Simulation summary

PBEsol, for the best-conducting or the mean polarisation gives ordered Hf0.5Zr0.5TiSb (I4mm) (wavelength: 555, thickness: 200) (remark: above a zero of ε1 at 0.93 eV that is too damped to count) a first plasmon energy Ep (best-conducting or mean polarisation) of 17.07 eV.
r2SCAN, for the best-conducting or the mean polarisation predicts that HgSbAs (P3m1) (remark: above a zero of ε1 at 1.26 eV that is too damped to count) has a first plasmon energy Ep (best-conducting or mean polarisation) of 14.59 eV.